Simulation summary

| Compound | Symmetry | Functional | ρ [g cm⁻³] | ΔE vs. competing phases [meV/atom] | Atomisation energy per atom [eV per atom] |
|---|---|---|---|---|---|
| TaTlS$_{3}$ | Pnma | DFT-r2SCAN | 6.73 | -26 | 4.74 |